Simulation summary

crystal  symmetry  case  theory  density of states N(E) averaged over approximately EF ± 0.4 eV [states/eV per atom]
Rh3CuAl4  Pmmm, No. 47  neutral Al_Rh defect (site 1 of 2), supercell of 32 atoms  BEEF-vdW  0.373